DFT results

Ba$_{2}$Sr$_{2}$Ca$_{3}$ (R$\bar{3}$m), $\mathrm{Hf_{Ca}}$ (next to 3 Ba, 1 Ca and 4 Sr), 1 in 12 by optB88-vdW => substitution energy 2.22 eV
MgYCu$_{2}$ (Fm$\bar{3}$m), $\mathrm{Sc_{Y}}$, 1 in 8 by PET-OMat-S (machine-learned potential) => substitution energy -0.02 eV
HfPdAgIn (F-43m), Si substituting for In, 1 in 8 by PBEsol => substitution energy 0.28 eV
PtSi$_{2}$ (Pnnm), $\mathrm{Sn_{Pt}}$, 1 in 8 by PET-OMAD-S (machine-learned potential) => substitution energy 2.67 eV
HfZr3CN3 (P4mm), W substituting for Zr (next to 6 N), 1 in 12 by r2SCAN => substitution energy 4.24 eV
GaSe (P-6m2), Bi substituting for Ga (site 1 of 2), 1 in 16 by rev-vdW-DF2 => substitution energy 2.07 eV
CaBi$_{2}$HfO$_{6}$ (R3), $\mathrm{Hg_{Bi}}$ (site 2 of 2), 1 in 6 by LDA (remark: doubtful: it includes the strain energy of another functional's geometry) => substitution energy 3.10 eV
V$_{3}$RuNi$_{3}$Si$_{5}$ (R3m), $\mathrm{Ta_{V}}$ (site 2 of 3), 1 in 9 by r2SCAN+rVV10 (remark: doubtful: it includes the strain energy of another functional's geometry) => substitution energy 0.01 eV
hexagonal CsAlF4 (P-62m), Sn substituting for Al, 1 in 6 by r2SCAN+D3(BJ)-ATM => substitution energy 6.93 eV
LuRhSn (P31m), $\mathrm{Pt_{Rh}}$ (next to 6 Lu and 3 Sn), 1 in 9 by PET-MAD-S 1.6 (machine-learned potential) => substitution energy -0.71 eV
Sc2GeSe4 (I41/amd), Pb substituting for Ge, 1 in 4 by TM (remark: doubtful: it includes the strain energy of another functional's geometry) => substitution energy -0.47 eV
Au4Ag7 (P-6m2), Pt substituting for Au (11-fold site), 1 in 16 by optB88-vdW (remark: doubtful: it includes the strain energy of another functional's geometry) => substitution energy 0.14 eV
Pb$_{3}$O$_{4}$ (Pbam), $\mathrm{Br_{O}}$ (3-fold site), 1 in 16 by HSE06 (remark: doubtful: it relaxed to a cell whose proportions differ from the given one's by over 8%) => substitution energy 1.79 eV
LaRuGe3 (I4mm), Si substituting for Ge (5-fold site), 1 in 15 by HSE06 => substitution energy -0.05 eV
Pt5PdCu6 (P2/m), Co substituting for Pt (next to 8 Cu and 4 Pt), 1 in 10 by GAM (remark: doubtful: it includes the strain energy of another functional's geometry) => substitution energy 0.79 eV
Hf$_{3}$Fe$_{2}$Ni (P4/mmm), $\mathrm{Co_{Ni}}$, 1 in 4 by SevenNet-l3i5 (machine-learned potential) => substitution energy -0.07 eV
La$_{4}$Zr$_{3}$O$_{12}$ (R$\bar{3}$), $\mathrm{N_{O}}$ (4-fold site), 1 in 24 by r2SCAN => substitution energy 5.54 eV
ScInGe$_{2}$O$_{7}$ (C2), $\mathrm{Zr_{Sc}}$, 1 in 4 by LDA (remark: doubtful: it includes the strain energy of another functional's geometry) => substitution energy 1.22 eV
Ti2VCN2 (I4mm), B substituting for C, 1 in 5 by r2SCAN+rVV10 => substitution energy 1.03 eV
HfNb$_{2}$Mo$_{3}$ (P4/mmm), $\mathrm{Mn_{Nb}}$, 1 in 8 by HSE06 => substitution energy 2.48 eV
NbRh (P4/mmm), Ag substituting for Rh, 1 in 16 by PBEsol (remark: doubtful) => substitution energy 1.31 eV
Nb$_{3}$Al$_{2}$C (P4$_{1}$32), $\mathrm{P_{C}}$, 1 in 4 by r2SCAN => substitution energy 0.28 eV
Mg$_{3}$CdZn$_{2}$O$_{6}$ (Pmm2), $\mathrm{Hg_{Zn}}$ (site 1 of 2), 1 in 8 by HSE06 => substitution energy 2.97 eV
Ba$_{5}$Hf$_{4}$S$_{13}$ (I4/mmm), $\mathrm{Pb_{Ba}}$ (site 2 of 3), 1 in 10 by optB86b-vdW (remark: doubtful: it includes the strain energy of another functional's geometry) => substitution energy 4.52 eV
U$_{3}$Fe$_{2}$PtGa$_{3}$ (P3), $\mathrm{Cu_{Fe}}$ (next to 6 Ga and 3 U), 1 in 6 by MACE-MPA-0 (machine-learned potential) => substitution energy -0.11 eV
Sr$_{5}$RhAg$_{2}$ (P$\bar{1}$), $\mathrm{Ru_{Rh}}$, 1 in 4 by PBEsol => substitution energy 1.86 eV
La$_{2}$Sn$_{2}$O$_{7}$ (Fd$\bar{3}$m), $\mathrm{Cu_{Sn}}$, 1 in 8 by BEEF-vdW (remark: doubtful: it includes the strain energy of another functional's geometry) => substitution energy 5.80 eV
MgSc3S (Pm-3m), Fe substituting for Mg, 1 in 8 by SOGGA (remark: doubtful: it includes the strain energy of another functional's geometry) => substitution energy 1.76 eV
YGaAl$_{2}$N$_{4}$ (Pm), $\mathrm{Ge_{Ga}}$, 1 in 4 by LDA (remark: doubtful: it includes the strain energy of another functional's geometry) => substitution energy 1.75 eV
D022 TaAl$_{3}$, $\mathrm{Sb_{Al}}$ (site 1 of 2), 1 in 27 by OFR2 (remark: doubtful: it includes the strain energy of another functional's geometry) => substitution energy 2.33 eV
AuCuSn2 (P-1), As substituting for Sn (site 3 of 3), 1 in 12 by PET-OMat-S (machine-learned potential) (remark: doubtful) => substitution energy 0.64 eV
MgNb$_{2}$Ir$_{2}$ (P4/mbm), $\mathrm{Hf_{Nb}}$, 1 in 12 by PBEsol => substitution energy -0.55 eV